DFT results

Calculations on gaseous MoCp(NO) (name: (cyclopentadienyl)(nitrosyl)molybdenum) with binary-encounter-Bethe (BEB) theory on Hartree-Fock orbitals with an ωB97M-V threshold (remark: not checked against measurements; its ionization threshold is unsure; Hartree-Fock's electronic state may differ from DFT's; a ground state's spin is unsure; spin-contaminated) yield a total electron-impact ionization cross section at the peak of 18.1 Å² and a peak position of the electron-impact ionization cross section of 78 eV. With binary-encounter-Bethe (BEB) theory on Hartree-Fock orbitals with an ωB97M-V threshold, we obtain for gaseous PF2Br (name: bromodifluorophosphine) (remark: not checked against measurements) a total electron-impact ionization cross section at the peak of 8.02 Å² and a peak position of the electron-impact ionization cross section of 82 eV. With binary-encounter-Bethe (BEB) theory on Hartree-Fock orbitals with an ωB97M-V threshold, we obtain for gaseous AsH(OH) (name: hydrido(hydroxo)arsenic) (remark: not checked against measurements) a total electron-impact ionization cross section at the peak of 5.94 Å² and a peak position of the electron-impact ionization cross section of 70 eV. Calculations on gaseous GaMe2(NHMe) (name: dimethyl(methylamido)gallium) with binary-encounter-Bethe (BEB) theory on Hartree-Fock orbitals with an ωB97M-V threshold (remark: not checked against measurements) yield a total electron-impact ionization cross section at the peak of 14.3 Å² and a peak position of the electron-impact ionization cross section of 75 eV. Calculations on gaseous SiH2FCl (name: chlorofluorosilane) with binary-encounter-Bethe (BEB) theory on Hartree-Fock orbitals with an ωB97M-V threshold yield a total electron-impact ionization cross section at the peak of 7.11 Å². Calculations on gaseous Co(OH)2 (name: dihydroxocobalt) with binary-encounter-Bethe (BEB) theory on Hartree-Fock orbitals with an ωB97M-V threshold (remark: not checked against measurements; Hartree-Fock's electronic state may differ from DFT's) yield a total electron-impact ionization cross section at the peak of 6.65 Å² and a peak position of the electron-impact ionization cross section of 102 eV. With binary-encounter-Bethe (BEB) theory on Hartree-Fock orbitals with an ωB97M-V threshold, we obtain for gaseous TeCl(NH2) (name: amidochlorotellurium) (remark: not checked against measurements) a total electron-impact ionization cross section at the peak of 10.6 Å² and a peak position of the electron-impact ionization cross section of 64 eV. Calculations on gaseous BI2 (name: boron diiodide) with binary-encounter-Bethe (BEB) theory on Hartree-Fock orbitals with an ωB97M-V threshold (remark: not checked against measurements) yield a total electron-impact ionization cross section at the peak of 12.3 Å² and a peak position of the electron-impact ionization cross section of 54 eV. With binary-encounter-Bethe (BEB) theory on Hartree-Fock orbitals with an ωB97M-V threshold, we obtain for gaseous Sb(SiH3)2 (name: bis(silyl)antimony) (remark: not checked against measurements) a total electron-impact ionization cross section at the peak of 14.0 Å² and a peak position of the electron-impact ionization cross section of 54 eV. Calculations on gaseous Ir(CO)2 (name: dicarbonyliridium) with binary-encounter-Bethe (BEB) theory on Hartree-Fock orbitals with an ωB97M-V threshold (remark: not checked against measurements; Hartree-Fock's electronic state may differ from DFT's) yield a total electron-impact ionization cross section at the peak of 11.1 Å² and a peak position of the electron-impact ionization cross section of 84 eV. With binary-encounter-Bethe (BEB) theory on Hartree-Fock orbitals with an ωB97M-V threshold, we obtain for gaseous GeH3I (name: iodogermane) (remark: not checked against measurements) a total electron-impact ionization cross section at the peak of 10.3 Å² and a peak position of the electron-impact ionization cross section of 54 eV. With binary-encounter-Bethe (BEB) theory on Hartree-Fock orbitals with an ωB97M-V threshold, we obtain for gaseous Ir(SiH3)(CO)2 (name: dicarbonyl(silyl)iridium) (remark: not checked against measurements; Hartree-Fock's electronic state may differ from DFT's) a total electron-impact ionization cross section at the peak of 15.4 Å² and a peak position of the electron-impact ionization cross section of 77 eV.